With r²SCAN, we obtain for LuPdGa in Pnma (r2SCAN structure, axes b < a < c) an average Fermi velocity of 5.54 ×10⁵ m/s.
With LAK with a full core hole on r2SCAN geometries, we obtain for an O atom (neighbours Zn at 1.96 Å (which has 4 O), Zn at 1.99 Å (5 O), Zn at 2.07 Å (4 O), In at 2.18 Å (5 O)) in amorphous In-Ga-Zn oxide (In:Ga:Zn = 5:1:6) (defect-free, quenched sample 4, 1 eV broadening, energy scale calibrated to ZnO's measured peak) (remark: not checked against measurements; a learned potential made the glass) a X-ray absorption cross-section σ at O K-edge peak 1 of 4 of 0.94 Mb, an O K-edge XAS intensity at the top of peak 2 of 4 (as a cross section) of 1.00 Mb, an O K-edge NEXAFS cross section at the 3rd of 4 maxima of 0.49 Mb and an oxygen K-edge X-ray absorption cross section at peak 4 of 4 of 0.51 Mb.